DFT results

## step Al(CH3CH(CH2)CH3)2(CH2CHCH2)* -> Al(CH3CH(CH2)CH3)2* + CH2CHCH2* on the Al-terminated NiAl(100) slab
harmonic transition-state theory on RPBE//rev-vdW-DF2 results
log10 of the forward rate constant in s⁻¹ (200 °C): 13.0
log10 of the forward rate constant in s⁻¹ (300 °C): 13.1
log10 of the forward rate constant in s⁻¹ (400 °C): 13.1
log10 of the backward rate constant in s⁻¹ (300 °C, per site at unit coverages): 5.7
log10 of the reaction probability per collision from the gas (300 °C): 0.0

## product-side complex on the gas-phase ligand-exchange pathway from ZrCl4 + GeH4 to ZrHCl3 + GeH3Cl, multiplicity = 1
ωB97X-D3(BJ) results
Zr-Cl distance (bond that the reaction breaks): 2.74 Å
Zr-Cl Mayer bond order (bond that the reaction breaks): 0.35
Ge-H distance (bond that the reaction breaks): 2.83 Å
Ge-H Mayer bond order (bond that the reaction breaks): 0.03
Zr-H distance (bond that the reaction forms): 1.84 Å
Zr-H Mayer bond order (bond that the reaction forms): 0.93

## GaAs (gallium arsenide) (space group F-43m, No. 216), Si substituting for As at the As-core 60° perfect dislocation, Burgers vector 1/2⟨110⟩, line along ⟨110⟩, glide plane (111), core structure: glide set, with a 5/7 ring and a single period, one defect per 16.0 Å of line
dielectric-dependent r2SCAN hybrid on r2SCAN geometries results
remark: the same calculation in r2SCAN missed its lab check in Si; includes the potential of a charged line, which depends on the cell
binding energy to the dislocation (positive if they attract, Fermi level at mid-gap, charge +1 at the core and -1 in the bulk): 0.75 eV

## the product complex of the gas-phase abstraction Ni(acac)2 + NH2 → Ni(CH3C(O)CHC(CH2)O)(acac) + NH3, quartet; acac: acetylacetonate
r2SCAN-D4//ωB97X-D3(BJ) (ωB97X-V for some structures) results
remark: not checked against measurements; a ground state's spin is unsure
enthalpy at 298 K relative to the separated reactants: -134.5 kJ/mol